Computed values

Formula, System, Method, Remark, Result
"hydroxylated (101) surface of α-cristobalite SiO2, 4.9 OH nm⁻², all single silanols", "reaction O-SiMe3* + GaMe3 → O-GaMe2* + SiMe4 (inhibitor's displacement; following O-H* + SiMe3(NMe2) → O-SiMe3* + HNMe2; the grafted Si is bonded to one O of the surface), 1.63 nm² simulation cell", rev-vdW-DF2//r2SCAN+rVV10, not checked against measurements, "adsorption energy before reaction, E(adsorbed) − E(separated) -0.69 eV; energy of the separated products relative to the separated reactants 0.09 eV; best-site reaction energy including product desorption, from separated reactants to separated products (best of the sites found) -0.13 eV; ΔE_rxn from the separated reactants to the adsorbed products, prior to desorption -0.30 eV; E_des of the gaseous product 0.39 eV"
"Si(111) with a full layer of F, one on each top Si atom", "etch step (*Si)2SiF2 + HF(g) → (*Si)SiF3 + *SiH (HF breaking the Si-Si back bond; once the site has reacted with 1 F2), in-plane supercell area: 1.15 nm2", HSE06-D3(BJ)//r2SCAN+rVV10 with a ωB97M-V cluster correction, not checked against measurements; an adsorbed atom starts beneath the surface, E_ads of the reactant prior to reaction (more negative = stronger binding) -0.16 eV
H-passivated 4H-SiC(0001), "reaction CH3(g) + H* → CH4(g) (abstraction by a radical) at a surface Si atom, 0.98 nm² simulation cell", ωB97M-V//r2SCAN+rVV10, not checked against measurements, "adsorption energy before reaction, E(adsorbed) − E(separated) -0.10 eV; energy of the separated products relative to the separated reactants -0.70 eV; ΔE_rxn from the separated reactants to the adsorbed products, prior to desorption -0.80 eV; E_des of the gaseous product 0.10 eV"
H-covered Si(001)-2×1, "reaction Si2H6(g) + H* → Si2H5* + H2(g) (exchange with a surface group; the molecule's Si atom gives one of its own H atoms to the leaving group, and takes the surface's) at a surface Ge atom next to Si, 2.36 nm² cell", ωB97M-V//r2SCAN+rVV10 with a CCSD(T) cluster correction, not checked against measurements, "adsorption energy before reaction, E(adsorbed) − E(separated) -0.49 eV; energy of the separated products relative to the separated reactants -0.49 eV; ΔE_rxn from the separated reactants to the adsorbed products, prior to desorption -0.56 eV; E_des of the gaseous product 0.07 eV"